- Ca2CoWO6 [P21/c]: r2SCAN+U 1D u_rms(Ca) at 298 K 0.084 Å, 1D u_rms(Co) at 298 K 0.068 Å, 1D u_rms(W) at 298 K 0.057 Å, 1D u_rms(O) at 298 K 0.082 Å
- In2BiTe [R-3m]: PBEsol+SOC bulk resistivity at room temperature 30.0 μΩ·cm
- BaCO3 [R3m], p-type transport: HSE06+SOC Seebeck coefficient at room temperature and a carrier concentration of 1e+18 cm⁻³ 642 μV/K, Seebeck coefficient at room temperature and a carrier concentration of 1e+19 cm⁻³ 445 μV/K, Seebeck coefficient at room temperature and a carrier concentration of 1e+20 cm⁻³ 252 μV/K, Seebeck coefficient at room temperature and a carrier concentration of 1e+21 cm⁻³ 95 μV/K
- MgNi2O3 [Immm], at 300 K: r2SCAN+U frequency at 50% cumulative lattice thermal conductivity for 100 nm grains 147 cm⁻¹, frequency at 90% cumulative lattice thermal conductivity for 100 nm grains 345 cm⁻¹
- Sr6ZrO8 [Fm-3m]: DFT-HSE06 ε_inf 3.23, refractive index (RI) 1.80, n_max − n_min 0.000, normal-incidence reflectance below the band gap 0.081, electronic polarizability volume 26.5 Å³ per formula unit
- CrWO3 [P21/c]: r2SCAN+U Cr rms displacement from equilibrium along a, ⟨u_a²⟩^(1/2), at 298 K 0.064 Å, u_rms(Cr) along b at 298 K 0.056 Å, square root of the c-axis mean-square displacement (MSD) of Cr at 298 K 0.065 Å, W rms displacement from equilibrium along a, ⟨u_a²⟩^(1/2), at 298 K 0.057 Å, u_rms(W) along b at 298 K 0.053 Å, square root of the c-axis mean-square displacement (MSD) of W at 298 K 0.057 Å
- SrLaAsS [R3m]: DFT-r2SCAN (remark: signs depend on the cell's orientation) frequency-doubling coefficient d22 21.0 pm/V, frequency-doubling coefficient d33 19.3 pm/V, frequency-doubling coefficient d31 -7.27 pm/V
- Zn2P2S6 [C2/m], at 300 K: r2SCAN+rVV10 a-axis lattice thermal conductivity of a single 100 nm grain 1.4 W/mK, phonon thermal conductivity in the b direction inside one 100 nm grain 1.3 W/mK, c-axis lattice thermal conductivity of a single 100 nm grain 0.73 W/mK
- LiCaAlN2 [P21/c]: DFT-r2SCAN avg. on-site spring constant k of Li 92 N/m, avg. on-site spring constant k of Ca 147 N/m, avg. on-site spring constant k of Al 327 N/m, avg. on-site spring constant k of N 216 N/m
- BiMgVO5 [P21/c]: DFT-r2SCAN ε_inf 4.13, lattice contribution to the static dielectric constant 11.3, refractive index (RI) 2.03, n_max − n_min 0.250, normal-incidence reflectance below the band gap 0.116, electronic polarizability volume 13.6 Å³ per formula unit
- Pd3P2Se6S2 [P-3m1], p-type transport: HSE06+SOC Seebeck coefficient at room temperature and a carrier concentration of 1e+18 cm⁻³ 668 μV/K, Seebeck coefficient at room temperature and a carrier concentration of 1e+19 cm⁻³ 470 μV/K, Seebeck coefficient at room temperature and a carrier concentration of 1e+20 cm⁻³ 280 μV/K, Seebeck coefficient at room temperature and a carrier concentration of 1e+21 cm⁻³ 108 μV/K
- hexagonal YMnO3 [P63cm]: r2SCAN+U and HSE06 maximum thickness-shear electromechanical coupling coefficient k² 0.8 %, largest effective transverse piezoelectric coefficient of a clamped film 0.34 C/m2, max. energy harvesting FoM 0.72 GPa